## orthorhombic Ir4Ta3W (Pmmm, #47), (112) surface plane, top layer Ir4Ta3W, then Ir4Ta3W
r²SCAN results
surface energy per unit area: 2.69 J/m2